Calculated properties

La3Ni7Cu2 (C2/m), (100) surface, 4.1 Å film
functional: DFT (LDA)
remark: doubtful: it includes the strain energy of another functional's geometry
surface energy: 1.59 J/m2

FrTlCl3 (Fm-3m), (110) surface, 11.7 Å film
functional: DFT-PBEsol
surface energy: 0.13 J/m2

RbMgSb (P4/nmm), (100) slab, 7.3 Å thick film
functional: r2SCAN+D3(BJ)
remark: doubtful: it includes the strain energy of another functional's geometry
surface energy: 0.55 J/m2

Y$_{2}$Ge$_{3}$N$_{4}$O$_{3}$ (P-42$_{1}$m), (100) slab, 11.7 Å thick film
functional: HSEsol
remark: doubtful: it includes the strain energy of another functional's geometry
surface energy: 1.90 J/m2

Hf6In2S (Fm-3m), (111) surface, 5.3 Å film
functional: DFT-PBEsol
surface energy: 1.98 J/m2

PdNi$_{2}$Ge$_{2}$ (Pm), (010) slab, 12.9 Å thick film
functional: r2SCAN+rVV10
surface energy: 1.76 J/m2

Cs$_{2}$PbCl$_{6}$ (P-3m1), (10-10) slab, 18.9 Å thick film
functional: DFT (LDA)
remark: doubtful: it includes the strain energy of another functional's geometry
surface energy: 0.17 J/m2

ZrIrP (P-62m), (10-10) slab, 11.0 Å thick film
functional: rev-vdW-DF2
remark: doubtful: it includes the strain energy of another functional's geometry
surface energy: 2.37 J/m2

NaPoSe2 (I41/amd), (101) surface, 16.0 Å film
functional: PET-MAD-S 1.6 (machine-learned potential)
surface energy: 0.21 J/m2

Pt$_{3}$AuZn$_{2}$ (P4/mmm), (110) slab, 10.1 Å thick film
functional: DFT-HSE06
remark: doubtful: it includes the strain energy of another functional's geometry
surface energy: 1.53 J/m2

InAu$_{3}$Sn (Pmmn), (001) slab, 9.8 Å thick film
functional: PET-OMat-S (machine-learned potential)
surface energy: 0.61 J/m2

WAlO$_{4}$ (Cmmm), (100) slab, 15.9 Å thick film
functional: DFT-r2SCAN
surface energy: 2.47 J/m2

Ag2Cu7 (C2/m), (100) surface, 15.6 Å film
functional: EAM (force field)
surface energy: 1.21 J/m2

Y$_{3}$ZnGa$_{3}$Ge$_{2}$ (P-62m), (10-10) slab, 18.3 Å thick film
functional: DFT (LDA)
remark: doubtful: it includes the strain energy of another functional's geometry
surface energy: 1.26 J/m2

CsF$_{2}$ (I4/mmm), (001) slab, 17.8 Å thick film
functional: DFT-PBEsol
surface energy: 0.13 J/m2

Ta$_{2}$W$_{2}$C$_{3}$Si (C2/m), (010) slab, 6.1 Å thick film
functional: PET-MAD-S 1.6 (machine-learned potential)
surface energy: 2.52 J/m2

SrPt$_{2}$CuGa (I-4m2), (100) slab, 4.2 Å thick film
functional: DFT-r2SCAN
surface energy: 1.10 J/m2

Ag8Al3 (C2/m), (001) surface, 10.1 Å film
functional: r2SCAN+D3(BJ)-ATM+SOC
remark: doubtful: it includes the strain energy of another functional's geometry
surface energy: 1.39 J/m2

Cu$_{2}$SiSe$_{4}$ (I-42m), (101) slab, 18.9 Å thick film
functional: DFT-r2SCAN
surface energy: 0.31 J/m2

Fe$_{3}$Co$_{2}$Ni$_{7}$ (C2), (001) slab, 6.0 Å thick film
functional: MEAM (force field)
surface energy: 1.92 J/m2

FeAl (Imma), (001) surface, 8.2 Å film
functional: DFT-r2SCAN
surface energy: 1.69 J/m2

Pd$_{4}$CuAl$_{3}$ (P4/mmm), (110) slab, 10.7 Å thick film
functional: DFT-PBEsol
surface energy: 1.47 J/m2

Hf$_{2}$TiSiC$_{4}$ (P3m1), (11-20) slab, 5.1 Å thick film
functional: DFT-PBEsol
surface energy: 1.87 J/m2

Y$_{5}$RuCu$_{4}$ (P4/mmm), (110) slab, 9.6 Å thick film
functional: PET-OMAD-S (machine-learned potential)
surface energy: 1.07 J/m2

Cu3Au-type PdCu$_{3}$, (311) slab, 5.5 Å thick film
functional: DFT-HSE06
remark: doubtful: it includes the strain energy of another functional's geometry
surface energy: 1.55 J/m2

ZrPdSn (Pnma), (010) slab, 9.0 Å thick film
functional: DFT-HSE06
remark: doubtful: it includes the strain energy of another functional's geometry
surface energy: 1.55 J/m2

MgAu$_{7}$Al$_{2}$ (I4/mmm), (110) slab, 4.3 Å thick film
functional: DFT-PBEsol
surface energy: 0.98 J/m2

Ni$_{2}$CuSn$_{4}$ (R-3m), (10-11) slab, 7.1 Å thick film
functional: DFT (LDA)
surface energy: 1.17 J/m2

ordered Mg$_{0.5}$Cd$_{0.5}$Te (Pmc2$_{1}$), (110) slab, 7.9 Å thick film
functional: DFT-HSE06
surface energy: 0.26 J/m2

BaRu$_{2}$Ge$_{2}$ (Fddd), (100) slab, 6.3 Å thick film
functional: r2SCAN+SOC
remark: doubtful: it includes the strain energy of another functional's geometry
surface energy: 1.38 J/m2

BaRhCu$_{2}$ (R-3m), (11-20) slab, 4.3 Å thick film
functional: r2SCAN+SOC
remark: doubtful: it includes the strain energy of another functional's geometry
surface energy: 1.12 J/m2

ZnO (I4cm), (110) slab, 4.5 Å thick film
functional: DFT (LDA)
remark: doubtful: it includes the strain energy of another functional's geometry
surface energy: 1.22 J/m2